crystal, space group, case, theory, result
Li4CuFeCl8, C2/m, -, GGA-PBEsol, lattice parameter a 11.30 Å; unit-cell edge length b 4.944 Å; lattice parameter c 10.35 Å; β angle of the conventional unit cell 117.6 °
Al4As3In4Sb5, P3m1, "mercury dopant on an indium site (HgIn) (site 1 of 4), 8.33% Hg substitution", GGA-PBE, lattice parameter a 4.389 Å; lattice parameter c 29.31 Å; average nearest-neighbor distance at the 4-coordinate dopant site 2.717 Å; atomic volume change ΔΩ/Ω0 -0.431 %